First-principles data

RPBE on rescaled r²SCAN geometries gives P trapped at a vacancy of N in NTi (space group Fm-3m, no. 225) (remark: not checked against measurements; the small cell strains the interstitial, raising its energy) a common logarithm of the vacancy content per matrix atom that puts half of the P in P–vacancy complexes at 100 °C of -83.5, a common logarithm of the vacancy content per matrix atom that puts half of the P in P–vacancy complexes at 400 °C of -45.9 and a common logarithm of the vacancy content per matrix atom that puts half of the P in P–vacancy complexes at 800 °C of -28.5. RPBE on rescaled r²SCAN geometries predicts that P trapped at a vacancy of Al in AlCo (space group Pm-3m, no. 221) (remark: not checked against measurements; run without spin, though r2SCAN would give the crystal moments; the small cell strains the interstitial, raising its energy) has a common logarithm of the vacancy content per matrix atom that puts half of the P in P–vacancy complexes at 100 °C of -95.9, a common logarithm of the vacancy content per matrix atom that puts half of the P in P–vacancy complexes at 400 °C of -53.1 and a common logarithm of the vacancy content per matrix atom that puts half of the P in P–vacancy complexes at 800 °C of -33.2. PBEsol on rescaled r²SCAN geometries predicts that P trapped at a vacancy of N in TaN (space group P-6m2) (remark: not checked against measurements; the small cell strains the interstitial, raising its energy) has a common logarithm of the vacancy content per matrix atom that puts half of the P in P–vacancy complexes at 100 °C of -119.9, a common logarithm of the vacancy content per matrix atom that puts half of the P in P–vacancy complexes at 400 °C of -66.2 and a common logarithm of the vacancy content per matrix atom that puts half of the P in P–vacancy complexes at 800 °C of -41.3.